First-principles data

crystal, symmetry, system, functional, remark, result
MnFe₆Ge₆, No. 191, +2% uniaxial strain parallel to [112̄0], GGA-PBEsol, -, "density of states within about 0.4 eV of the Fermi level 0.901 states/eV per atom; spin polarisation near the Fermi level -50.03 %; largest spin moment on one atom 3.591 μB; energy relative to the unstrained cell 3.220 meV/atom; uniaxial stress, positive in tension 3.858 GPa"
Na2VS2F, C2/m, at 16 GPa, r2SCAN meta-GGA, -, density of states within about 0.4 eV of the Fermi level 0.273 states/eV per atom; largest spin moment on one atom 1.434 μB
TiIrSi, Pnma, at 5 GPa, GGA-PBEsol, -, density of states within about 0.4 eV of the Fermi level 0.629 states/eV per atom
Ta₂NbW₅, No. 69, -, HSE12s+SOC, -, density of states within about 0.4 eV of the Fermi level 0.459 states/eV per atom
IrCo₆Ni₅, No. 65, -, GGA-PBEsol, -, density of states within about 0.4 eV of the Fermi level 1.226 states/eV per atom; spin polarisation near the Fermi level -49.19 %; shear modulus (Hill average) 122.9 GPa; Young's modulus (Hill average) 315.3 GPa; largest spin moment on one atom 1.703 μB; Poisson's ratio (Hill average) 0.283
FeCu₂, No. 69, "+1.5% (001) biaxial strain, out-of-plane dimension fixed", GAM, not the ground state, density of states within about 0.4 eV of the Fermi level 1.208 states/eV per atom; largest spin moment on one atom 2.813 μB
NiGe₂P₃, No. 8, -, AM05, -, density of states within about 0.4 eV of the Fermi level 0.274 states/eV per atom
HfScRu, Pmmm, -, GGA-PBEsol, -, density of states within about 0.4 eV of the Fermi level 0.801 states/eV per atom
FeTi₂S₄, No. 227, pressurized to 4 GPa, GGA-PBEsol, -, density of states within about 0.4 eV of the Fermi level 0.827 states/eV per atom; largest spin moment on one atom 2.282 μB
Fe5Ge2, Ibam, -1% biaxial strain in the (001) plane, HSE06 hybrid DFT, -, density of states within about 0.4 eV of the Fermi level 0.366 states/eV per atom; spin polarisation near the Fermi level -35.26 %; largest spin moment on one atom 2.909 μB
HfZrTi₂Te₈, No. 10, -2.25% uniaxial strain parallel to [100], r2SCAN+D3(BJ), -, "density of states within about 0.4 eV of the Fermi level 0.373 states/eV per atom; energy relative to the unstrained cell 3.791 meV/atom; uniaxial stress, positive in tension -1.861 GPa"
MnNi₃Ga₂, No. 164, ↑↑↓ spin order, OFR2, -, density of states within about 0.4 eV of the Fermi level 0.600 states/eV per atom; spin polarisation near the Fermi level -10.01 %; largest spin moment on one atom 3.458 μB